Computed values

Within HSE06, the indium niobium oxide InNbO4 (P-1) is found to have a ΔH_f of -2.26 eV/atom.

CsVCl6 (C2/m) was studied in MS-B86bl (remark: doubtful: it relaxed to a cell whose proportions differ from the given one's by over 8%), where its ΔH_f equals -1.22 eV/atom.

Within HSE06, CeNi2Al3 intermetallic (P6/mmm) (remark: doubtful: it includes the strain energy of another functional's geometry) is found to have a ΔH_f of -0.67 eV/atom.

Within PET-OMAD-S (machine-learned potential), AlYZn2 (Fm-3m) is found to have a ΔH_f of -0.33 eV/atom.

the sodium scandium selenide NaScSe2 (P3m1) was studied in HSE06, where its ΔH_f equals -1.73 eV/atom.

Within AM05, the zirconium scandium sulfide Zr3ScS4 (Pm-3m) (remark: doubtful: it includes the strain energy of another functional's geometry) is found to have a ΔH_f of -1.54 eV/atom.

Within MACE-MPA-0 (machine-learned potential), Fe7Ga (I4/mmm) is found to have a ΔH_f of -0.05 eV/atom.

Within PBEsol, CuAg2Sn4 intermetallic (C2/m) is found to have a ΔH_f of -0.03 eV/atom.

ZnGeO3 (R32) was studied in r2SCAN+rVV10, where its ΔH_f equals -1.77 eV/atom.

B4N2PAs (Cm) was studied in r²SCAN, where its ΔH_f equals -0.10 eV/atom.

Within HSE06, β1-UK2F6 is found to have a ΔH_f of -3.63 eV/atom.

Within r2SCAN+D3(BJ), ReSSe (Cm) is found to have a ΔH_f of -0.36 eV/atom.

NaO4Cl (P42/nmc) was studied in r2SCAN+D4 (remark: doubtful: it includes the strain energy of another functional's geometry), where its ΔH_f equals -0.65 eV/atom. Experiment gives NaO4Cl (orthorhombic (H0_1), Cmcm) a formation enthalpy of -385.5 kJ/mol (298 K).

Within PBEsol, Tm2PdPtSb2 (P-4m2) is found to have a ΔH_f of -1.00 eV/atom.

Re3S4Te2 (P3m1) was studied in LDA (remark: doubtful: it includes the strain energy of another functional's geometry), where its ΔH_f equals -0.20 eV/atom.

Within r²SCAN, Hf4Pd2AgAu5 intermetallic (I4mm) (I4mm ordered phase, 50% dissimilar pairs) is found to have a ΔH_f of -0.68 eV/atom.

Within PBEsol, SnSSe (I212121) is found to have a ΔH_f of -0.29 eV/atom.

Within HSE06, NaCaP (F-43m) is found to have a ΔH_f of -0.89 eV/atom.

Within HSE06, CoFe7 intermetallic (Fm-3m) (remark: doubtful) is found to have a ΔH_f of 0.04 eV/atom.

Within r²SCAN, Ca2Zr2N5 (P4/mmm) is found to have a ΔH_f of -0.97 eV/atom.

Within r²SCAN, BiMgSeS (R3m) is found to have a ΔH_f of -0.70 eV/atom.

Within PET-OMat-S (machine-learned potential), Os8Al intermetallic (I4/mmm) is found to have a ΔH_f of 0.47 eV/atom.

Within r²SCAN, ordered MnGa0.25Al0.75 (Pmmm) (ferromagnetic order) is found to have a ΔH_f of -0.29 eV/atom.

Within PBEsol, Co2Cu3NiAl6 (Pm) is found to have a ΔH_f of -0.44 eV/atom.

Pt3Ag2Cu2 intermetallic (I4mm) was studied in vdW-DF3-opt2 (remark: doubtful: it includes the strain energy of another functional's geometry), where its ΔH_f equals -0.02 eV/atom.

Within PBEsol, LaPtGa2 intermetallic (Cmcm) is found to have a ΔH_f of -0.92 eV/atom.

the zirconium molybdenum selenide Zr3MoSe6 (R-3) was studied in TM (remark: doubtful: it includes the strain energy of another functional's geometry), where its ΔH_f equals -1.17 eV/atom.

the barium bismuth tantalum oxide Ba2BiTaO6 (R-3) was studied in r²SCAN, where its ΔH_f equals -2.82 eV/atom.

Within MACE-MPA-0 (machine-learned potential), Zr6C3N2 (C2/m) is found to have a ΔH_f of -1.19 eV/atom.

Ti6Ge2Si (P-62m) was studied in r²SCAN, where its ΔH_f equals -0.71 eV/atom.

TiCu2S2Te (Imm2) was studied in mBEEF (remark: doubtful: it includes the strain energy of another functional's geometry), where its ΔH_f equals -0.59 eV/atom.

Within PET-MAD-S 1.6 (machine-learned potential), the indium niobium bromide InNbBr5 (Imma) is found to have a ΔH_f of -0.99 eV/atom.